When HfGe2 in Cmcm (species: O2) is calculated with r2SCAN, the energy liberated on incorporation of O2 is 10.04 eV per molecule and the O2 uptake by weight in the first reaction step is 9.9 %.
When RuMo7Se16 in No. 1 (species: O2) is calculated with r²SCAN+rVV10, the energy liberated on incorporation of O2 is 4.21 eV per molecule and the O2 uptake by weight in the first reaction step is 11.0 %.
When Sr2Zn2As3 in No. 12 (species: O2) is calculated with r²SCAN+rVV10, the energy liberated on incorporation of O2 is 7.27 eV per molecule and the O2 uptake by weight in the first reaction step is 1.1 %.
When Mn3Pt7 in No. 12 (species: O2) is calculated with r2SCAN, the energy liberated on incorporation of O2 is 5.38 eV per molecule and the O2 uptake by weight in the first reaction step is 0.9 %.
We ran r2SCAN on Hf2Fe7 in No. 12 (species: O2) and found that its energy liberated on incorporation of O2 is 10.66 eV per molecule and its O2 uptake by weight in the first reaction step is 2.6 %.
When ordered Hf0.5Ti0.5B2 in No. 191 (species: O2) is calculated with r2SCAN, the energy liberated on incorporation of O2 is 8.53 eV per molecule and the O2 uptake by weight in the first reaction step is 13.8 %.
We ran r2SCAN on Ta5Ge3 in I4/mcm (species: O2) and found that its energy liberated on incorporation of O2 is 8.12 eV per molecule and its O2 uptake by weight in the first reaction step is 17.8 %.
When A15 Mo3Si in No. 223 (species: O2) is calculated with r2SCAN, the energy liberated on incorporation of O2 is 7.75 eV per molecule and the O2 uptake by weight in the first reaction step is 10.1 %.
We ran r2SCAN on MgTa2N3 in No. 193 (species: O2) and found that its energy liberated on incorporation of O2 is 7.95 eV per molecule and its O2 uptake by weight in the first reaction step is 3.7 %.
When Y2IrGa3 in No. 26 (species: O2) is calculated with r²SCAN+rVV10, the energy liberated on incorporation of O2 is 11.33 eV per molecule and the O2 uptake by weight in the first reaction step is 1.7 %.
When TiWB in No. 63 (species: O2) is calculated with r2SCAN, the energy liberated on incorporation of O2 is 10.92 eV per molecule and the O2 uptake by weight in the first reaction step is 1.0 %.
We ran r2SCAN on Y4C7 in No. 14 (species: O2) and found that its energy liberated on incorporation of O2 is 11.27 eV per molecule and its O2 uptake by weight in the first reaction step is 21.8 %.
When Sc5As4Se in No. 71 (species: O2) is calculated with r²SCAN+rVV10, the energy liberated on incorporation of O2 is 9.68 eV per molecule and the O2 uptake by weight in the first reaction step is 1.3 %.
When ScPd4Au4 in I4/mmm (species: O2) is calculated with r2SCAN, the energy liberated on incorporation of O2 is 8.69 eV per molecule and the O2 uptake by weight in the first reaction step is 0.8 %.
When HfRuSb in F-43m (species: O2) is calculated with r2SCAN, the energy liberated on incorporation of O2 is 10.34 eV per molecule and the O2 uptake by weight in the first reaction step is 1.2 %.